{"formula": "anatase TiO₂:Nd,F (1 Nd replacing Ti, 1 F replacing O, 8-formula-unit cell)", "case": "lowest-energy configuration found, zero stress, space group Cm, ideal anatase axes with a ≤ b", "xc": "PBEsol on r2SCAN+rVV10 geometries", "remark": "not checked against measurements; its symmetry isn't settled", "site-averaged aa component of the O Born effective charge tensor [e]": -2.77, "average O Born charge Z* parallel to b [e]": -3.22, "mean O Born charge Z* parallel to the c axis [e]": -2.81, "site-averaged aa component of the F Born effective charge tensor [e]": -3.56, "average F Born charge Z* parallel to b [e]": -0.90, "mean F Born charge Z* parallel to the c axis [e]": -0.88}
{"formula": "amorphous Ga-Zn-O with Ga:Zn = 1:1", "case": "O atom (of a hydroxyl; neighbours Ga at 1.88 Å (which has 4 O), Zn at 2.07 Å (5 O), Zn at 2.27 Å (5 O); H at 1.001 Å; 1.0 Å from the defect) at interstitial H (charge +1; as a hydroxyl; nearest metals Ga at 2.2 Å, Zn at 2.4 Å, Zn at 2.5 Å, Zn at 2.6 Å and Ga at 2.7 Å)", "xc": "r2SCAN ΔSCF", "remark": "a learned potential made the glass; without the cell's charged background, about 0.2 eV higher per unit of positive charge", "ΔEB(O 1s) with respect to the pristine-film O average [eV]": 1.88}
{"formula": "the gas-phase dissociative ionization e⁻ + InBr3(NCMe) → InBr2(NCMe) + Br⁺ + 2 e⁻", "case": "NCMe: acetonitrile", "xc": "ωB97M-V//ωB97X-D3(BJ)", "remark": "not checked against measurements", "minimum energy thermochemically required for the reaction at 0 K [eV]": 15.08}
{"formula": "amorphous Al2O3 with 7.2 OH per nm²", "case": "reaction Mo(MeCp)(CO)2(NO) → Mo(MeCp)(CO)(NO)* + CO (Mo(MeCp)(CO)2(NO) = dicarbonyl(methylcyclopentadienyl)(nitrosyl)molybdenum) at a full inhibitor layer of bis(dimethylamino)dimethylsilane (bound by SiMe2(NMe2)2 + H* → SiC4H12N* + C2H7N; 1.8 per nm²), 1.11 nm² cell", "xc": "rev-vdW-DF2//r2SCAN+rVV10", "remark": "not checked against measurements; one patch of a glass that a learned potential made; the slab has a lower form", "reaction energy from the separated reactants to the adsorbed products [eV]": 1.01, "overall energy change of reaction from isolated reactants to isolated products [eV]": 1.16}
{"formula": "amorphous SiO2 with 4.1 OH per nm²", "case": "reaction O-H* + SiH3Cl → O-SiH3* + HCl, 1.45 nm² cell", "xc": "ωB97M-V//r2SCAN+rVV10", "remark": "r2SCAN+rVV10 missed its lab check on barriers; one patch of a glass that a learned potential made; the reference surface relaxed to a lower form; the slab has a lower form", "apparent barrier (transition state vs. separated reactants) [eV]": 0.44}
{"formula": "CO adsorbed on bare β-Mo2N(001)", "case": "coverage 0.69 per nm², intact", "xc": "vdW-DF2", "remark": "the surface is metastable, as it has a lower form", "minimum C-Mo distance between adsorbate C and surface Mo [Å]": 2.21}
{"formula": "interstitial B at the Σ9 (221)[1-10] symmetric tilt grain boundary in CsCl-type NiAl", "case": "most stable site, one solute atom per 0.74 nm²", "xc": "r²SCAN", "minimum B-Ni distance from the solute [Å]": 1.96, "minimum B-Al distance from the solute [Å]": 2.12, "Voronoi volume VV of solute B [Å3]": 8.5}
{"formula": "bare Mo(110) surface relative to amorphous SiO₂ with 4.1 OH nm⁻²", "case": "initial uptake of HfCl4 after the inhibitor (dimethylamino)trimethylsilane (100 Pa; a full layer wherever it stays), precursor partial pressure 10 Pa", "xc": "transition-state theory on r2SCAN+rVV10 (no better than guessing on published processes)", "remark": "this method missed its lab check on sticking probabilities; first steps on ideal surfaces, not a film's selectivity; one patch of a glass that a learned potential made; the slab has a lower form; this approach missed its lab check on selectivity; uptake on Mo(110) is rough; uptake on SiO2 may be too high", "log10 of the relative uptake rate on Mo(110) versus SiO₂ at 150 °C": 10.4, "log10 of the relative uptake rate on Mo(110) versus SiO₂ at 250 °C": 8.5}
{"formula": "amorphous Si3N4 with 4.3 NH2 and 4.3 NH per nm²", "case": "bis(tert-butylimido)bis(dimethylamido)molybdenum adsorbed on a full inhibitor layer of butanal (bound by butanal → C4H8O*; 0.9 per nm²), 1.16 nm² cell", "xc": "transition-state theory on HSE06-D3(BJ)//r2SCAN+rVV10", "remark": "not checked against measurements; crowded by its periodic images; one patch of a glass that a learned potential made; the slab has a lower form; with estimated vibrations", "Arrhenius activation energy Ea,des for desorption of the intact molecule, T = 250 °C [eV]": 1.22, "log10(k_des/s⁻¹) for molecular desorption at 150 °C": 5.2, "log10(k_des/s⁻¹) for molecular desorption at 250 °C": 8.0, "log10(k_des/s⁻¹) for molecular desorption at 350 °C": 9.8}
{"formula": "cubic Y2O3", "sg": "Ia-3", "case": "vacancy of O, charge -1, spin 1/2, about C1 symmetry, nucleus: Y with 5 O at 2.23 to 2.33 Å, 3.55 Å from the atom with the most spin", "xc": "HSE", "spin density integrated over the atom's Voronoi cell [electrons]": -0.026, "PAW-sphere s spin population of the atom [electrons]": -0.003, "p-projected spin magnetization within the atom's PAW sphere [electrons]": -0.009, "atomic d spin population ρd (PAW sphere) [electrons]": -0.007}
{"formula": "Si₄₄N₆₂H₂₆ model of a-SiN:H with 20% hydrogen content", "case": "one CH4 molecule, one supercell's bottleneck, ring window of 6 Si + 6 N atoms, centered 1.77 Å from the nearest atom of the guest-free host, minimum contact distance d(H–H) = 1.62 Å", "xc": "r2SCAN+rVV10", "remark": "not checked against measurements; the glass is a bond-switching model", "activation energy of permeability (peak of the lowest-barrier path across the glass, gas-phase reference) [eV]": 3.77, "overall diffusion barrier along the optimal minimum-energy path (MEP) through the glass, referenced to the lowest-energy site [eV]": 3.38, "zero-point energy correction to the permeation barrier [eV]": 0.19}
{"formula": "tetragonal rutile vanadium dioxide", "xc": "optB88-vdW//rev-vdW-DF2", "remark": "not checked against measurements; has imaginary modes; open d shells are described poorly without a U", "harmonic formation free energy at 200 °C relative to solid V and gaseous O₂ at 1 bar [eV atom⁻¹]": -2.326, "harmonic formation free energy at 300 °C relative to solid V and gaseous O₂ at 1 bar [eV atom⁻¹]": -2.269, "harmonic formation free energy at 400 °C relative to solid V and gaseous O₂ at 1 bar [eV atom⁻¹]": -2.212}
{"formula": "anatase TiO₂(101) after O-to-Cl exchange of 1.7 O atoms/nm² (2 Cl per O removed), starting from the clean surface", "case": "surface unit cell of 1.16 nm²", "xc": "r2SCAN+rVV10", "mean net atomic charge (Bader) before modification, surface Ti that gains 1 added Cl neighbours [e]": 2.31, "avg. Bader partial charge, surface Ti carrying 1 added Cl, after modification [e]": 2.30, "dbb(Ti–O), mean over intact back bonds, before modification, surface Ti bonded to 1 added Cl [Å]": 1.950, "average backbond length to O after the modification for surface Ti bound to 1 of the added Cl (intact backbonds only) [Å]": 1.942}
{"formula": "the gas-phase dissociative ionization e⁻ + In(C5Me5)Me → InMe⁺ + C5Me5 + 2 e⁻", "xc": "ωB97M-V//ωB97X-D3(BJ)", "remark": "not checked against measurements", "minimum energy thermochemically required for the reaction at 0 K [eV]": 8.34}
{"formula": "Ir adatom on free-standing N-doped monovacancy graphene, with the 3 atoms around the C vacancy replaced by N", "xc": "rev-vdW-DF2 on r2SCAN+rVV10 geometries", "remark": "the same calculation in r2SCAN+rVV10 missed its lab check", "adsorption energy at the most stable site, relative to the isolated atom (positive = bound) [eV]": 4.32, "energy at the top of the pass-through barrier, relative to the atom far from the sheet [eV]": -2.32, "ΔE at the most stable site, relative to an adatom on the defect-free sheet [eV]": -2.82, "transition-state energy for passing through the sheet, relative to an adatom on the pristine sheet [eV]": -0.81}
{"formula": "gaseous Ti(C5Me5)(OEt)3", "xc": "PBE0-D3(BJ)", "dipole moment [D]": 1.48, "highest occupied molecular orbital eigenvalue, ε_HOMO [eV]": -6.06, "computed HOMO–LUMO gap [eV]": 5.52, "E_ZPVE [kJ/mol]": 1138.6, "standard molar entropy at 298 K [J/(mol K)]": 738, "harmonic wavenumber of the strongest infrared band [cm^-1]": 1207}
{"formula": "gaseous ZrCl4(NH3)", "case": "name: amminetetrachlorozirconium", "xc": "ωB97M-V without VV10//ωB97X-D3(BJ)", "remark": "not checked against measurements", "orientationally averaged static electronic polarizability [Å3]": 16.3}
{"formula": "amorphous Ga-Zn-O with Ga:Zn = 2:1", "case": "48 Ga atoms, quenched sample no. 2, free of defects", "xc": "r²SCAN", "remark": "not checked against measurements; a learned potential made the glass", "average initial-state Ga 1s binding energy shift of the 37 atoms coordinated by 4 O, relative to the average over all Ga atoms [eV]": 0.04, "average initial-state Ga 1s binding energy shift of the 10 atoms coordinated by 5 O, relative to the average over all Ga atoms [eV]": -0.10}
{"formula": "third transition state in the aqueous cleavage of the Si-H bond of Si(NH2)3-H (a cluster model of hydrogen-rich nitride or polysilazane) by OH⁻", "case": "3 further explicit waters, etchant at 1 mol/L, associative path; at this point: H transfer", "xc": "ωB97M-V/SMD//B3LYP-D4", "IAO partial charge of the central Si [e]": 1.77, "q_IAO(leaving H) [e]": -0.44}
{"formula": "scandium vacancy defect on the Sc-terminated (100) surface of Al₂Sc (Strukturbericht C15)", "case": "bulk-terminated, minimum-surface-energy termination", "xc": "GGA-PBEsol", "remark": "the same calculation in r2SCAN missed its lab check on pure metals' adatoms; uses lower magnetic states in which it wasn't relaxed; this ideal face wouldn't be stable in equilibrium", "migration energy barrier ΔEm for the faster of two perpendicular axes in the surface plane [eV]": 2.04, "migration energy along the slower of two perpendicular surface directions [eV]": 3.05}
{"formula": "electron-induced dipolar dissociation of gaseous HfF₄(AsH₃) into F⁻ and HfF₃(AsH₃)⁺", "xc": "B2GP-PLYP-D3(BJ)//ωB97X-D3(BJ)", "remark": "not checked against measurements", "minimum energy thermochemically required for the reaction at 0 K [eV]": 9.69}
{"formula": "rutile-type TiO₂ with 1 Sn substituted for Ti per 8 formula units", "case": "coherent (110) epilayer on SnO₂ substrate, SG Cm", "xc": "r2SCAN+rVV10", "remark": "not checked against measurements", "strain-induced energy change ΔE from the zero-stress state [meV per formula unit]": 208.3, "½(σ11 + σ22) in the film plane (positive when tensile) [GPa]": 15.1, "in-plane strain imposed via the basal lattice parameter (positive = tensile) [%]": 2.98, "in-plane lattice-mismatch strain via c (negative if compressive) [%]": 7.32}
{"formula": "SF₆ adsorbate on Si(111) with a complete Si–H termination layer", "case": "not dissociated, surface concentration 0.87E14 cm-2", "xc": "RPBE-D3//r2SCAN+rVV10", "remark": "not checked against measurements", "adsorption energy, negative when adsorption is favourable [eV]": -0.15}
{"formula": "antipolar Pbca-Hf₀.₅Zr₀.₅O₂ with 6.25% of the host cations replaced by germanium", "case": "in-plane cell vectors of the polar phase's (001) plane scaled by -1% biaxial strain, own orientation of lowest energy, one special quasi-random Hf₁₅Zr₁₅Ge₂O₆₄ cell", "xc": "LDA", "remark": "not checked against measurements", "energy above the polar Pca2_1 film [meV per formula unit]": -4.6}